DFT results

## MoNS in P63/mmc
r²SCAN+rVV10 results
mass per unit volume: 5.82 g/cm3
energy relative to competing phases: 94 meV per atom
energy of cohesion: 5.28 eV atom⁻¹

## TiNb2C3 in Immm
r2SCAN results
mass per unit volume: 6.85 g/cm3
energy relative to competing phases: -5 meV per atom
energy of cohesion: 7.52 eV atom⁻¹
DOS at EF: 0.32 per eV per atom

## tetragonal ordered Mg0.5Cd0.5Te in P-4m2, tetragonal
r²SCAN+rVV10 results
mass per unit volume: 4.79 g/cm3
energy relative to competing phases: 3 meV per atom
energy of cohesion: 2.81 eV atom⁻¹

## rhombohedral Sn4Ag3 in R-3m, rhombohedral
r2SCAN results
mass per unit volume: 7.85 g/cm3
energy relative to competing phases: 111 meV per atom
energy of cohesion: 2.96 eV atom⁻¹
DOS at EF: 0.39 per eV per atom